Crystal, Space group, Theory, Remark, Formation energy [eV/atom]
La4AlSbSeS, P-1, vdW-DF2, doubtful: it includes the strain energy of another functional's geometry, -1.41
Sn3S5Se, Cm, r2SCAN+D3(BJ), -, -0.55
V3Te2Se4, Cm, rMS-RPBEl, doubtful: it includes the strain energy of another functional's geometry, -0.52
Ge3Si, P21/m, LDA, doubtful: it includes the strain energy of another functional's geometry, 0.02
Ta4WSe10, Cm, r2SCAN+D3(BJ), -, -0.87
TaSSe, R3m, r2SCAN+rVV10, doubtful: it includes the strain energy of another functional's geometry, -1.09
Zr4GaSnC2, P-6m2, PBEsol, -, -0.86
Ba4SnTe3S12, Pm, PBEsol, -, -0.97
Al6N5P, R3, PET-OMat-S+D3(BJ) (machine-learned potential), -, -1.23
Au2CuSn4, C2/m, PET-MAD-S 1.6 (machine-learned potential), -, -0.06
Sn5CdTe6, C2/m, PET-MAD-S 1.6 (machine-learned potential), -, -0.31
Ti4C2AsP, P-6m2, r2SCAN+SOC, -, -1.11
Cd3S2Te, Fdd2, LDA, doubtful: it includes the strain energy of another functional's geometry, -0.53
ordered Pd5Se0.5S0.5, P-1, HSE06, -, -0.19
CdSiAsP, I2_12_12_1, HSE06, doubtful: it includes the strain energy of another functional's geometry, -0.24
Ba3CaAu2O4Cl2, Pm, HSE06, -, -2.14